Calculated properties

At the PBEsol ΔSCF on r2SCAN+rVV10 geometries level, a Si atom (bonded to 2 Cl, and to O of the surface) of intact adsorbed SiCl2 on hydroxyl-covered (0001) face of alpha-Al2O3 bearing 15.3 bridged OH groups per square nanometre (surface coverage 0.73 nm⁻²) (remark: its lab check passed, but had no case like this) shows a core-level Si 2p3/2 binding energy (from the vacuum level of the adsorbate-free surface, calibrated to one measured line) of 105.87 eV.